Simulation summary

Q: What does PBE0@PBE give for Cs2CdClF3 in Immm, orthorhombic?
A: The computed band gap E_g is 6.0 eV.

Task: estimate the DFT (r2SCAN) result for a neutral Si vacancy in orthorhombic tridymite (SiO2) in C2221 (36-atom cell, Si-rich) (remark: doubtful: it includes the strain energy of another functional's geometry).
Answer: formation energy 15.8 eV

Q: What does DFT (PBE) give for CuAlSnO4 in Imma, orthorhombic?
A: The a is 5.842 Å, the unit-cell edge length b is 6.352 Å and the cell length c is 8.661 Å.

Q: What does DFT (PBE) give for the (010) surface of ScAlN2 in C2/m (4.5 Å film)?
A: The EA is 3.4 eV.